## bare monoclinic ZrO2(-111), surface Zr atom (bonded to 6 O, and to F of the adsorbate; 0.9 Å below the adsorbate-free surface's top heavy atom; one of 3 alike) beside reacted WF6 (split into F5W (on O and Zr) and F (on Zr)), coverage 0.75 per nm²
r²SCAN ΔSCF on r²SCAN+rVV10 geometries results
remark: its lab check passed, but had no case like this; other products may be lower; less sure for a transition metal in a compound
ΔBE(Zr 3d5/2) vs. the substrate peak: 0.27 eV
initial-state part of BE(Zr 3d5/2) − BE(substrate Zr 3d5/2): 0.11 eV
final-state relaxation term in BE(Zr 3d5/2) − BE(substrate Zr 3d5/2): 0.16 eV

## Pca2_1 HfO2 (101) slab in vacuum (8 cation layers), polar axis c, 1×2 cell, with 3 × (F⁻ added on the positive face and O replaced by F on the negative face) per 73 Å² cell
one-shot HSE06 on r²SCAN+rVV10 orbitals and geometries results
remark: not checked against measurements
total energy of the corresponding bulk phase relative to the bulk m-phase (P21/c): 71.9 meV per cation
IE shift vs. bare film (from bulk E_v, avg. of both faces): 1.01 eV

## SiH2OC(CF3)(CHC(CF3)(O)) adsorbate on Cu(111)
rev-vdW-DF2 results
remark: some starts fell apart, so it may be short-lived
Bader charge on the adsorbate (net): -0.29 e
work function change upon adsorption at one adsorbate per 1.41 nm²: -0.18 eV
harmonic ν_max of the adsorbate: 3133 1/cm

## free pair of neutral iron and rhenium atoms, lowest electronic state found, spin-unrestricted
scalar-relativistic LDA results
remark: unlike r2SCAN's
2M_S at R = 0.5 Å: 1
2M_S at R = 2 Å: 3

## low-density amorphous InGaZnO4 (4.75 g/cm³), O atom (bonded to 1 In, 1 Ga and 1 Zn; 3.59 Å from the defect) at interstitial H (charge -1; as H on metal; nearest metals In at 1.7 Å, In at 3.0 Å, Ga at 3.2 Å, In at 3.3 Å and Zn at 3.6 Å)
HSE06 on r²SCAN geometries results
remark: such values missed their lab check; a learned potential made the glass; usually not the lowest form at this charge
¹⁷O quadrupole coupling C_Q (eQV_zz/h): -5.22 MHz

## amorphous InZnO_x (In/Zn = 1/2), O atom (bonded to 2 In and 2 Zn; 3.25 Å from the defect) at an O vacancy holding one H (charge +1; as H on metal; the missing O was bonded to 2 In and 2 Zn; nearest metals Zn at 2.0 Å, Zn at 2.1 Å, In at 2.1 Å, In at 2.4 Å and Zn at 3.4 Å)
DFT (r2SCAN) results
remark: such values missed their lab check; a learned potential made the glass
¹⁷O quadrupole coupling C_Q (eQV_zz/h): -1.31 MHz
quadrupolar asymmetry: 0.66

## free pair of neutral chlorine and nickel atoms, lowest electronic state found, spin-unrestricted
scalar-relativistic r²SCAN results
⟨S²⟩ at 0.5 Å: 0.75
⟨S²⟩ at 0.6 Å: 0.75
⟨S²⟩ at 0.7 Å: 0.76
⟨S²⟩ at 0.8 Å: 0.76
⟨S²⟩ at 0.9 Å: 0.76
⟨S²⟩ at 1 Å: 0.76

## InGaZnO4 (R3m) with Si on 11.1% of the Zn sites (1.4×10²¹ cm⁻³), crystal with Ga and Zn in separate layers, periodic array of neutral dopants, at the undoped r2SCAN lattice, no spin-orbit coupling
TASK on r²SCAN geometries results
remark: the same calculation in HSE06 missed its lab check
calculated change in the gap between the host-like VBM and CBM on doping: -0.036 eV

## Hf0.5Zr0.5O2:(La,P) in the polar Pca2₁ phase, on 6.25% and 6.25% of cation sites respectively, stress-free, one quasi-random Hf14Zr14La2P2O64 cell
hybrid DFT (HSE06) results
remark: not checked against measurements; the polar phase is strongly distorted; a more distorted form of the stress-free polar phase is lower
average ion-clamped dielectric constant ε_∞: 4.38

## a free-standing (011) film of 8 cation layers cut from polar orthorhombic (Pca21) Hf0.5Zr0.5O2, polar axis c, Hf and Zr in alternate planes, with 1 × (F⁻ added on the positive face and H⁺ added on the negative face) per 37 Å² cell
r²SCAN on r²SCAN+rVV10 geometries results
remark: not checked against measurements
surface energy (mean of both faces, relative to the crystal and free HF at 0 K): 1.04 J/m^2
relative energy ΔE taking the bulk m-phase (P21/c) and isolated HF at 0 K as zero: 359.7 meV per cation
total energy of the corresponding bulk phase relative to the bulk m-phase (P21/c): 54.6 meV per cation

## PF3 + O⁺ + 2e⁻ channel in the electron ionization of gas-phase POF3
r²SCAN-D4//ωB97X-D3(BJ) results
remark: not checked against measurements
thermodynamic threshold (T = 0 K): 19.37 eV

## reaction Ti(CH3)2Cp2* → Ti(cyclo[CCHCHCHCH])(CH3)2(Cp)* + H* on Si-terminated C49-TiSi2(021) (axes a < c < b)
harmonic transition-state theory on RPBE//rev-vdW-DF2 results
remark: the barrier may be far too high, as the path may not begin at the reactant's lowest pose
log10 of the forward rate coefficient in s⁻¹ at 200 °C: -4.2
log10 of the forward rate coefficient in s⁻¹ at 300 °C: -1.1
log10 of the forward rate coefficient in s⁻¹ at 400 °C: 1.2
log10 k_b (s⁻¹ per site, unit coverages) at 300 °C: -0.2
base-10 logarithm of the reactive sticking coefficient at 300 °C: -19.8